Calculated properties

## Co$_{3}$Cu$_{3}$Pt$_{2}$ [P4mm], under +5.4% shear between [001] and [110]
EAM (force field) results
energy relative to the unstrained structure: 9.075 meV/atom
tangential stress: 4.567 GPa

## InN$_{3}$Sc$_{2}$ [P$\bar{3}$m1]
PBE results
lattice parameter a: 3.247 angstrom
unit cell dimension c: 7.848 angstrom
crystallographic density D$_{x}$: 5.720 g/cm^3
average distance from each atom to its closest neighbor: 2.267 angstrom
shortest N–neighbor distance in the first coordination shell: 2.248 angstrom
longest N–neighbour distance in the first coordination sphere: 2.331 angstrom

## AuCoCu$_{2}$Sn$_{4}$ [P3m1], uniaxial strain ε = -3% along [11$\bar{2}$0]
PBE results
computed band gap: 0.00 eV

## Ge$_{3}$KO$_{9}$V [P$\bar{6}$c2]
PBE+U results
maximum spin magnetic moment on a single atom: 0.000 μB

## ordered AlP$_{0.5}$As$_{0.25}$Sb$_{0.25}$ [P$\bar{4}$2m], uniaxial strain ε = -3.6% along [110]
MACE-MPA-0 (machine-learned potential) results
mean atomic volume: 22.9 Å³ per atom

## Mg17La2 [P63/mmc]
PBE results
density of electronic states g(E) within roughly 0.4 eV on either side of the Fermi level: 0.467 states/eV per atom

## ordered WGe$_{0.5}$Si$_{1.5}$ [Imma], P = 6 GPa
PET-OMat-S (machine-learned potential) results
mean atomic volume: 13.7 Å³ per atom

## CSi$_{5}$ [Amm2]
PET-MAD-S 1.6 (machine-learned potential) results
mean atomic volume: 16.6 Å³ per atom

## Pb$_{3}$Se$_{4}$Sn [Cmmm], biaxially strained by +0.75% in the (001) plane
PBE results
energy relative to the unstrained structure: 0.683 meV/atom
mean in-plane stress σ$_{∥}$ (positive = tensile): 0.589 GPa

## GeO$_{6}$Si$_{2}$ [C2], uniaxial strain ε = +0.5% along [010]
PBE results
longest Ge–neighbour distance in the first coordination sphere: 1.747 angstrom

## ordered GaP$_{0.875}$As$_{0.125}$ [Cm]
HSE06@PBE results
computed band gap: 1.30 eV

## ordered Si$_{0.5}$Ge$_{0.5}$ [R$\bar{3}$m]
r2SCAN results
elastic constant C$_{33}$: 185.3 GPa
elastic constant C$_{44}$: 56.63 GPa
ν (Hill average): 0.203
Vickers hardness predicted by an empirical model: 9.464 GPa
longitudinal acoustic velocity (polycrystalline average): 6.558 km/s
transverse sound velocity v$_{t}$ of the polycrystalline aggregate: 4.004 km/s

## CeGa$_{2}$Ir$_{2}$ [I4/mmm]
LDA results
net magnetic moment μ: 0.08 μB per atom

## Ti2GeO6 [C2]
MACE-MPA-0+D3(BJ) (machine-learned potential) results
Hill-averaged shear modulus G$_{H}$: 16.33 GPa
VRH Young's modulus: 35.26 GPa
ν (Hill average): 0.080
longitudinal acoustic velocity (polycrystalline average): 3.487 km/s
transverse sound velocity v$_{t}$ of the polycrystalline aggregate: 2.356 km/s
θ$_{D}$^el: 300.2 K

## ordered ZrS$_{1.5}$Se$_{0.5}$, 2D sheet
rVV10 results
EA: 5.36 eV

## Ga$_{2}$InN$_{3}$ [I$\bar{4}$m2], biaxially strained by -1% in the (001) plane
CHGNet 0.3.0 (machine-learned potential) results
mean atomic volume: 12.9 Å³ per atom

## InScN2 [C2/m]
PBE results
formation energy from the elements: -0.95 eV per atom

## O$_{9}$Pb$_{3}$Ti$_{2}$Zr [Cmmm], P = 8 GPa
PBE results
electron effective mass: 0.67 m₀

## ordered In$_{0.5}$Al$_{0.25}$Ga$_{0.25}$P [P3m1]
PBEsol results
mean atomic volume: 22.7 Å³ per atom

## ordered CdSe$_{0.5}$S$_{0.5}$ [P$\bar{4}$m2]
PBEsol results
elastic constant C$_{33}$: 68.54 GPa
elastic constant C$_{44}$: 23.49 GPa
ν (Hill average): 0.369
longitudinal acoustic velocity (polycrystalline average): 3.853 km/s
transverse sound velocity v$_{t}$ of the polycrystalline aggregate: 1.756 km/s
θ$_{D}$^el: 197.8 K

## AuCuTe$_{4}$V$_{2}$ [P$\bar{6}$m2]
AM05 results
net magnetic moment μ: 0.52 μB per atom

## Fe$_{4}$MnPd$_{5}$ [P2/m]
r2SCAN+rVV10 results
net magnetic moment μ: 1.81 μB per atom

## AlBiO$_{2}$Te [I4mm]
AM05 results
density of electronic states g(E) within roughly 0.2 eV on either side of the Fermi level: 0.088 states/eV per atom

## MgAgSb [F-43m], +1.2% biaxial strain in the (001) plane
PBEsol results
lowest optical phonon frequency at Γ (imaginary shown as negative): 133.8 cm^-1